Calculated properties

formula  system  functional  remark  ΔH_rxn(298 K) [eV]
reaction Ru(tmm)(CO)3(g) + SiH4(g) → RuSi(s) + 2 C2H4(g) + 3 CO(g) + H2(g)  tmm: trimethylenemethane  ωB97M(2) with measured sublimation enthalpies and rev-vdW-DF2's formation energy of the solid  the same calculation in ωB97M-V missed its lab check  0.74
the reaction Ru(Me-amd)2(CO)2(g) + 5 CH3CH2OH(g) → Ru(s) + 5 CH3CHO(g) + 2 CH2CO(g) + 2 N2(g) + 6 CH4(g)  Me-amd: N,N'-dimethylacetamidinate  ωB97M(2) with measured sublimation enthalpies  the same calculation in ωB97M-V missed its lab check  0.96
reaction TaBr5(g) + 13/4 SiHCl3(g) + 13/4 H2(g) → TaSi2(s) + 5/4 SiBr4(g) + 39/4 HCl(g)  -  CCSD(T) with measured sublimation enthalpies and rev-vdW-DF2's formation energy of the solid  -  5.61
reaction 3 AlH3(N(CH3)3)(g) + 1/2 [Cu(Me-amd)]2(g) → CuAl2(s) + AlH2(Me-amd)(g) + 3 N(CH3)3(g) + 7/2 H2(g)  Me-amd: N,N'-dimethylacetamidinate  ωB97M(2) with measured sublimation enthalpies and rev-vdW-DF2's formation energy of the solid  the same calculation in ωB97M-V missed its lab check  -0.88
reaction MoO2Br2(g) + 3 SiH4(g) → Mo(s) + SiBr2(g) + 2 SiH3OH(g) + 2 H2(g)  -  ωB97M(2) with measured sublimation enthalpies  the same calculation in ωB97M-V missed its lab check  -1.44
the reaction IrCp(CO)2(g) + 2 Al(CH3)3(g) → IrAl(s) + Al(CH3)2Cp(g) + C2H4(g) + 2 CO(g) + 2 CH4(g)  -  CCSD(T) with measured sublimation enthalpies and rev-vdW-DF2's formation energy of the solid  -  -1.37
reaction Ir(Me-amd)(CO)2(g) → Ir(s) + CH3NC(CH3)NCH2(g) + 2 CO(g) + 1/2 H2(g)  Me-amd: N,N'-dimethylacetamidinate  ωB97M(2) with measured sublimation enthalpies  the same calculation in ωB97M-V missed its lab check  2.52
reaction Sc(Me-amd)Cp2(g) + 3 AlH3(N(CH3)3)(g) → Al3Sc(s) + 12/5 CpH(g) + 3 N(CH3)3(g) + 2 HCN(g) + 29/5 H2(g)  Me-amd: N,N'-dimethylacetamidinate  ωB97M-V with measured sublimation enthalpies and rev-vdW-DF2's formation energy of the solid  this method missed its lab check  6.26
reaction 2 Rh(acac)(CO)2(g) + 5 Al(CH3)3(g) → Rh2Al5(s) + 2 CH3CCC(CH3)O(g) + 13/2 C2H2(g) + 6 CO(g) + 17 H2(g)  acac: acetylacetonate  ωB97M-V with measured sublimation enthalpies and rev-vdW-DF2's formation energy of the solid  this method missed its lab check  21.57
reaction Co(tmeda)Cl2(g) + 8/3 SiH4(g) → CoSi2(s) + tmeda(g) + 2/3 SiHCl3(g) + 5 H2(g)  tmeda: tetramethylethylenediamine  ωB97M(2) with measured sublimation enthalpies and rev-vdW-DF2's formation energy of the solid  the same calculation in ωB97M-V missed its lab check  -1.82
reaction Ti(C6H6)2(g) + 3 Al(C2H5)3(g) → Al3Ti(s) + 2 C6H6(g) + 9 C2H4(g) + 9/2 H2(g)  -  ωB97M-V with measured sublimation enthalpies and rev-vdW-DF2's formation energy of the solid  this method missed its lab check  5.22
the reaction Ni(CO)4(g) + 2 SiH3N(CH3)2(g) → NiSi2(s) + 2 HN(CH3)2(g) + 4 CO(g) + 2 H2(g)  -  ωB97M-V with measured sublimation enthalpies and rev-vdW-DF2's formation energy of the solid  this method missed its lab check  0.08
reaction 3 Ir(acac)(CO)2(g) + 10 SiH2I2(g) → Ir3Si5(s) + 3 CH3C(O)CHCCH2(g) + 5 SiI4(g) + 3/2 CO2(g) + 9/2 CO(g) + 10 H2(g) + 3/2 H2O(g)  acac: acetylacetonate  ωB97M-V with measured sublimation enthalpies and rev-vdW-DF2's formation energy of the solid  this method missed its lab check  0.70
reaction 5 Al(C2H5)3(g) + TiI4(g) → TiAl(s) + 4 Al(C2H5)2I(g) + 7/2 C2H4(g) + 7/2 C2H6(g)  -  ωB97M(2) with measured sublimation enthalpies and rev-vdW-DF2's formation energy of the solid  the same calculation in ωB97M-V missed its lab check  -0.73
reaction Rh(CH2CHCH2)(CO)2(g) + 1/4 N2H4(g) → Rh(s) + CH3CHCH2(g) + 2 CO(g) + 1/4 N2(g)  -  ωB97M(2) with measured sublimation enthalpies  the same calculation in ωB97M-V missed its lab check  -0.06
reaction 5 Ni(EtCp)2(g) + 3 AlI3(g) → Ni5Al3(s) + 10 cyclo[C(CHCH3)CHCHCHCH](g) + 5 H2(g) + 9/2 I2(g)  -  ωB97M(2) with measured sublimation enthalpies and rev-vdW-DF2's formation energy of the solid  the same calculation in ωB97M-V missed its lab check  17.39
reaction Ti(N(CH3)2)4(g) + 2 SiH2Cl2(g) → TiSi2(s) + 4 CH3NCH2(g) + 2 H2(g) + 4 HCl(g)  -  ωB97M(2) with measured sublimation enthalpies and rev-vdW-DF2's formation energy of the solid  the same calculation in ωB97M-V missed its lab check  6.85
reaction 2 Ru(dmbd)(CO)3(g) + 3 SiH2I2(g) → Ru2Si3(s) + 6 C2H2(g) + 6 CO(g) + 7 H2(g) + 3 I2(g)  dmbd: 2,3-dimethylbutadiene  CCSD(T) with measured sublimation enthalpies and rev-vdW-DF2's formation energy of the solid  -  17.70
the reaction MoF5(g) + 13/8 Si2H6(g) → MoSi2(s) + 5/4 SiF4(g) + 39/8 H2(g)  -  ωB97M-V with measured sublimation enthalpies and rev-vdW-DF2's formation energy of the solid  this method missed its lab check  -9.37
overall reaction W(CH3)6(g) + (8/3) Si3H8(g) = WSi2(s) + 6 SiH3CH3(g) + (5/3) H2(g)  -  ωB97M(2) with measured sublimation enthalpies and rev-vdW-DF2's formation energy of the solid  the same calculation in ωB97M-V missed its lab check  -8.24
the reaction NiCp2(g) + SiH3CH3(g) → NiSi(s) + 11/5 CpH(g) + 7/5 H2(g)  -  ωB97M(2) with measured sublimation enthalpies and rev-vdW-DF2's formation energy of the solid  the same calculation in ωB97M-V missed its lab check  -0.11
reaction 1/3 [CuCl]3(g) + 1/3 NH3(g) → Cu(s) + 1/6 N2(g) + HCl(g)  -  ωB97M(2) with measured sublimation enthalpies  the same calculation in ωB97M-V missed its lab check  0.28
reaction 3 Rh(C2H4)2Cp(g) + 8 SiH2I2(g) → Rh3Si4(s) + 3 CpH(g) + 4 SiI4(g) + 6 C2H4(g) + 13/2 H2(g)  -  ωB97M-V with measured sublimation enthalpies and rev-vdW-DF2's formation energy of the solid  this method missed its lab check  -6.04
reaction TiBr4(g) + 2 SiHCl3(g) + 2 H2(g) → TiSi(s) + SiCl4(g) + 4 HBr(g) + 2 HCl(g)  -  CCSD(T) with measured sublimation enthalpies and rev-vdW-DF2's formation energy of the solid  -  4.18
reaction Co(iPr-amd)2(g) + Al(C2H5)3(g) → CoAl(s) + 2 CH3CN(g) + 8 C2H4(g) + 2 HCN(g) + 9/2 H2(g)  iPr-amd: N,N'-diisopropylacetamidinate  ωB97M(2) with measured sublimation enthalpies and rev-vdW-DF2's formation energy of the solid  the same calculation in ωB97M-V missed its lab check  10.05
the reaction 2 Sc(MeCp)3(g) + Al(N(CH3)2)3(g) → Sc2Al(s) + 6 cyclo[C(CH2)CHCHCHCH](g) + 3/2 C2H2(g) + 3 HCN(g) + 9 H2(g)  -  ωB97M(2) with measured sublimation enthalpies and rev-vdW-DF2's formation energy of the solid  the same calculation in ωB97M-V missed its lab check  23.22
Pt(PF3)4(g) → Pt(s) + 4 PF3(g)  -  ωB97M(2) with measured sublimation enthalpies  the same calculation in ωB97M-V missed its lab check  1.92
reaction RuH2(PF3)4(g) + 3 [AlH(CH3)2]2(g) → RuAl6(s) + 4 PF3(g) + 4 H2(g) + 12 CH3(g)  -  ωB97M(2) with measured sublimation enthalpies and rev-vdW-DF2's formation energy of the solid  the same calculation in ωB97M-V missed its lab check  23.45